We ran PET-OMat-S (machine-learned potential) on NiPdPtSi₃ in R3m, no. 160 and found that its ΔHf is -0.40 eV/atom. We ran PET-OMat-S (machine-learned potential) on AgAl₂Au in P4/mmm, no. 123 and found that its ΔHf is -0.15 eV/atom. We ran PBEsol on Al₂Cu₄ZnZr in P4/mmm, no. 123 (remark: without LO-TO splitting) and found that its highest optical phonon frequency at Γ is 310 cm⁻¹. We ran r2SCAN on AlAs₂Ga₂P in I4̄m2, no. 119 (+3% [100] uniaxial strain, lateral dimensions fixed) and found that its E_strain is 9.129 meV atom⁻¹ and its uniaxial stress (tension positive) is 4.273 GPa. When AgAlY in P6̄2m, no. 189 is calculated with LAK, the ΔHf is -0.34 eV/atom. We ran r²SCAN0 on Ag₂Cu₂Te₄Ti in I4̄2m, no. 121 (under biaxial strain of -1.5% in the (001) plane) and found that its computed band gap is 2.44 eV. We ran PET-MAD-S 1.6 (machine-learned potential) on Ba₂Sb in I4/mmm, no. 139 and found that its cell volume per atom is 42.8 Å³ per atom. We ran r2SCAN on Fe₅Hf in F4̄3m, no. 216 and found that its ΔHf is -0.13 eV/atom. When AsBi₄Ga₃In₂ in Imm2, no. 44 is calculated with r2SCAN, the density of states within about 0.2 eV of the Fermi energy is 0.074 states/eV per atom. We ran r2SCAN on AsTiZr in I4/mmm, no. 139 (at 15 GPa) and found that its density of states within about 0.2 eV of the Fermi energy is 0.445 states/eV per atom. We ran r2SCAN on GaNbO₄ in F4̄3m, no. 216 (remark: doubtful) and found that its electron band mass is 0.83 m₀. We ran vdW-DF3-opt2 on AlGaNbTi in Pmmm, no. 47 (under biaxial strain of +2% in the (100) plane) and found that its computed band gap is 0.00 eV.